1. CsHgAs$_3$O$_6$ (R3): MACE-MPA-0 (machine-learned potential) E$_f$ -1.27 eV per atom
2. HfPtGe (F$\bar{4}$3m), cell parameters taken from TiPtGe: PBEsol bulk modulus B 251 GPa
3. Fe$_3$GaB (Pm$\bar{3}$m), in the ferromagnetic phase: PBE mean atomic volume 11.3 A^3/atom
4. ScH$_2$F (P4/mmm), cell parameters taken from InH$_2$F: PW91 isotropic shear modulus μ (Hill approximation) 22.60 GPa, modulus of elasticity (Hill average) 58.23 GPa, C$_{11}$ 130.9 GPa, C$_{12}$ 5.74 GPa, C$_{13}$ 0.66 GPa
5. ordered ScSbS$_{1.5}$Te$_{1.5}$ (Cm): PBEsol crystal density 5.040 g cm⁻³, mean NN distance 2.684 Å, length of lattice vector a 19.62 Å, unit-cell parameter b 3.987 Å, c lattice constant 6.894 Å, conventional unit-cell parameter β 96.81 °
6. LiAgC$_{12}$ (P6/mmm): PBE E$_f$ 0.01 eV per atom
7. AlB$_3$N$_2$P$_2$ (Pmm2): PBE+D3(BJ) mean atomic volume 12.7 A^3/atom
8. MnFeCo$_3$Pd$_3$ (P4mm): PBE mean atomic volume 13.2 A^3/atom